According to RPBE at r2SCAN's lattice, the B-Ca pair (BGa–CaGa) in wurtzite gallium(III) nitride (P6$_{3}$mc) (charge 0, Cs symmetry, local vibrational mode: the 3rd highest of 9, mostly of atoms other than the defect's B) has a harmonic wavenumber of 825 cm-1. At the HSE06 at r2SCAN's lattice level, the Cl-N pair (ClSe–NSe) in zinc-blende ZnSe (charge 0, Cs symmetry, local vibrational mode: the 3rd highest of 4, mainly a stretch of Zn-N) shows a harmonic wavenumber (64-site cell, one k-point) of 522 cm-1. According to rev-vdW-DF2, the band of the Si-O stretch of OH bonded to Si (2 modes per cell) at the reacting site after the step Hf-O-H* + InMe3 → Hf-O-InMe2* + CH4 (earlier: HfCl4 binds at O-H and loses Cl as HCl, then H2O replaces the grafted group's Cl with OH, releasing HCl (three times)) on α-cristobalite SiO$_{2}$(101) surface with 4.9 single silanol groups per nm² (1.6 nm² supercell) (remark: such values missed their lab check in r2SCAN+rVV10; the product may have lower forms) has a harmonic wavenumber (intensity-weighted mean) of 920 cm-1. According to r²SCAN, a C antisite on the Si site next to a vanadium atom occupying a Si lattice site in 4H-silicon carbide (4H polytype, charge +1, Cs symmetry, local vibrational mode: the 5th highest of 6 found about its light atoms, mostly of atoms other than the defect's C, in a phonon gap) (remark: its lab check passed, but had no case like this; the defect has a further local mode, which wasn't calculated) has a harmonic wavenumber of 681 cm-1. According to r2SCAN+rVV10, the band of the bend of CH bonded to two C and Ru (the 5th highest in wavenumber of 6 such; 2 modes per cell) at the reacting site after the step RuCp2 → Ru(C5H5)* + C5H5* on pristine Ta(110) (1.2 nm² supercell) (remark: such values missed their lab check in r2SCAN+rVV10; the product may have lower forms) has a harmonic wavenumber (intensity-weighted mean) of 880 cm-1 and a harmonic wavenumber with D in place of H of 699 cm-1. According to r2SCAN+rVV10, the band of the antisymmetric deformation of CH3 bonded to N (mixed with the umbrella of CH3 bonded to N; 4 modes per cell) at the reacting site after the step SiMe3(NMe2) → SiMe3* + NMe2* on W(110)-(2×1)-O surface, 0.5 ML O in threefold hollows (1.1 nm² supercell) (remark: such values missed their lab check in r2SCAN+rVV10; the product may have lower forms) has a harmonic wavenumber (intensity-weighted mean) of 1471 cm-1 and a harmonic wavenumber with D in place of H of 1075 cm-1. According to r2SCAN+rVV10, the band of the N-C stretch of CH2 bonded to C and N (mixed with the N-C stretch of CH3 bonded to N; the higher in wavenumber of 2 such; one mode per cell) at the reacting site after the step Ge-H* + Hf(NEtMe)4 → Ge-NEtMe* + HfH(NEtMe)3 on Ge(100)-(2×1) with the dangling bond of each dimer atom saturated by H (1.3 nm² supercell) (remark: the product may have lower forms) has a harmonic wavenumber of 1178 cm-1. At the rev-vdW-DF2 level, the band of the bend of OH bonded to Ga (5 modes per cell) at the reacting site before the step O-H* + MoO2Cl2 → O-MoO2Cl* + HCl on GaAs(110) fully covered with Ga–OH and As–H groups (one adsorbate per top-layer Ga or As) (1.4 nm² supercell) shows a harmonic wavenumber (intensity-weighted mean) of 841 cm-1. According to PBEsol at r2SCAN's lattice, Si on Hf's site next to Sr on Hf's site in HfO2 (Pca21) (charge -2, C1 symmetry, local vibrational mode: the highest of 3) (remark: its lab check passed, but had no case like this) has a harmonic wavenumber of 846 cm-1. According to HSE, a C atom occupying a S lattice site (CS) in 2H-tungsten disulphide (P6$_{3}$/mmc) (2H polytype, at the measured lattice, charge -2, C3v symmetry, local vibrational mode: the highest of 3, 2-fold degenerate) has a harmonic wavenumber of 650 cm-1. According to GGA-PBEsol, the band of the C-C stretch of C bonded to three C and Ru (mixed with the antisymmetric deformation of CH3 bonded to C; one mode per cell) at the reacting site after the step Ru(dmbd)(CO)3 → Ru(dmbd)(CO)2* + CO (dmbd = 2,3-dimethylbutadiene) on β-Si$_{3}$N$_{4}$(0001) with surface densities of 6.0 nm⁻² for NH$_{2}$ and 6.0 nm⁻² for NH (1.5 nm² supercell) (remark: such values missed their lab check in r2SCAN+rVV10; the product may have lower forms) has a harmonic wavenumber of 1480 cm-1. At the rev-vdW-DF2 level, the band of the Si-Cl stretch of Cl bonded to Si (one mode per cell) at the reacting site before the step Cl* + H* → HCl(g) (at neighbouring atoms of two dimers in one row (Si-Cl and C-H)) on otherwise uncovered (001) face of silicon in its 2×1 reconstruction (2.4 nm² supercell) shows a harmonic wavenumber of 479 cm-1. At the PBEsol at r2SCAN's lattice level, Si on C's site next to interstitial C in C (Fd-3m) (charge +1, C1 but nearly Cs symmetry, local vibrational mode: the 3rd highest of 3, mostly of atoms other than the defect's C) shows a harmonic wavenumber of 1448 cm-1. At the GGA-PBEsol level, the band of the twist of SiH2 bonded to two O (mixed with the torsion of OH bonded to Si; one mode per cell) at the reacting site after the step O-SiH2(NEt2)* + H2O → O-SiH2(OH)* + HNEt2 (earlier: SiH2(NEt2)2 binds at O-H and loses NEt2 as HNEt2) on OH-terminated amorphous InGaZnO$_{4}$ (6.9 OH nm⁻²) (1.2 nm² supercell) (remark: such values missed their lab check in r2SCAN+rVV10; one small patch, and a learned potential made the glass; the product may have lower forms) shows a harmonic wavenumber of 697 cm-1. According to rev-vdW-DF2, the band of the antisymmetric stretch of H bonded to Ru and Si (mixed with the symmetric stretch of H bonded to Ru and Si; bend of SiH bonded to three Ru; one mode per cell) at the reacting site before the step Cl* + SiH3* → SiH3Cl (earlier: SiH3Cl dissociates at its bond to Cl) on pristine Ru(0001) (1.0 nm² supercell) (remark: such values missed their lab check in r2SCAN+rVV10) has a harmonic wavenumber of 784 cm-1. At the HSE06 at r2SCAN's lattice level, the Ga-N pair (Ga$_{Al}$–N$_{i}$) in wurtzite aluminum nitride (P6$_{3}$mc) (charge -3, C1 but nearly Cs symmetry, local vibrational mode: the only one found about its light atoms, mainly a stretch of Al-N) shows a harmonic wavenumber of 963 cm-1. According to GGA-PBEsol, the band of the bend of CH bonded to two C and Ru (the 5th highest in wavenumber of 6 such; 2 modes per cell) at the reacting site after the step RuCp2 → Ru(C5H5)* + C5H5* on pristine Ir(111) (1.0 nm² supercell) (remark: such values missed their lab check in r2SCAN+rVV10; the product may have lower forms) has a harmonic wavenumber (intensity-weighted mean) of 862 cm-1. At the HSE level, the C-C pair (CS–CS) in 2H-molybdenum disulphide (2H polytype, at the measured lattice, charge 0, D3h symmetry, local vibrational mode: the highest of 5, shared by the defect's C and C) shows a harmonic wavenumber of 731 cm-1. At the r²SCAN level, interstitial P in zinc-blende InP (F-43m) (charge 0, Cs symmetry, further mode above the host's phonon bands: the highest of 3, largest on a P with 4 In and 1 P as neighbours) shows a harmonic wavenumber of 359 cm-1. According to PBEsol at r2SCAN's lattice, the Hf-N pair (HfAl–NO) in rhombohedral LAO (R-3c) (charge 0, C1 symmetry, local vibrational mode: the only one found about its light atoms, an asymmetric Al-N-Hf stretch) (remark: its lab check passed, but had no case like this; the structure changed as it relaxed) has a harmonic wavenumber of 942 cm-1. At the HSE06 at r2SCAN's lattice level, the Be-vacancy pair (BeGa–VO) in β-gallium(III) oxide (C2/m) (charge -1, at a 6-fold site of Ga and a 3-fold site of O, C1 but nearly Cs symmetry, local vibrational mode: the highest of 2) (remark: its lab check passed, but had no case like this) shows a harmonic wavenumber of 910 cm-1. According to PBEsol at r2SCAN's lattice, C on O's site next to N on O's site in HfZrO4 (Pc) (polar orthorhombic phase, Hf and Zr in alternate (001) planes, charge +3, at a 4-fold site of O and a 3-fold site of O, C1 symmetry, local vibrational mode: the highest of 3, shared by the defect's C and N) (remark: its lab check passed, but had no case like this; the structure may be metastable in r2SCAN) has a harmonic wavenumber of 1387 cm-1. According to RPBE at r2SCAN's lattice, the C-La pair (CAl–LaAl) in corundum (aluminum oxide) (charge +1, C1 symmetry, local vibrational mode: the highest of 3) (remark: its lab check passed, but had no case like this) has a harmonic wavenumber of 1420 cm-1. At the r2SCAN+rVV10 level, the band of the up-and-down vibration of H bonded to three Mo (mixed with the in-plane vibration of H bonded to three Mo; one mode per cell) at the reacting site after the step SiHMe3 → SiMe3* + H* on bare Mo(110) (1.1 nm² cell) (remark: such values missed their lab check in r2SCAN+rVV10; the product may have lower forms) shows a harmonic wavenumber of 1266 cm-1 and a harmonic wavenumber with D in place of H of 896 cm-1. According to r²SCAN, the S-vacancy pair (SO–VZn) in zincite (zinc(II) oxide) (charge -2, Cs symmetry, further mode above the host's phonon bands: the highest of 3, largest on an O with 3 Zn as neighbours) has a harmonic wavenumber of 650 cm-1. According to r2SCAN+rVV10, the band of the antisymmetric deformation of CH3 bonded to Si (mixed with the antisymmetric deformation of CH3 bonded to N; umbrella of CH3 bonded to N; 7 modes per cell) at the reacting site after the step SiMe3(NMe2) → SiMe3* + NMe2* on pristine Cu(111) (0.9 nm² supercell) (remark: such values missed their lab check in r2SCAN+rVV10; the product may have lower forms) has a harmonic wavenumber (intensity-weighted mean) of 1431 cm-1 and a harmonic wavenumber with D in place of H of 1033 cm-1. According to PBEsol at r2SCAN's lattice, Si on In's site next to interstitial H in CuAu-I ordered InGaAs2 (P-4m2) (In and Ga in alternate (001) planes (the real alloy is mostly random), charge 0, Cs symmetry, local vibrational mode: the highest of 5, mainly a stretch of Si-H) has a harmonic wavenumber (64-site cell, one k-point) of 1805 cm-1. At the PBEsol at r2SCAN's lattice level, interstitial B in BN (F-43m) (charge 0, C2v symmetry, local vibrational mode: the 3rd highest of 3) (remark: may lie within the host's longitudinal optical band) shows a harmonic wavenumber of 1328 cm-1.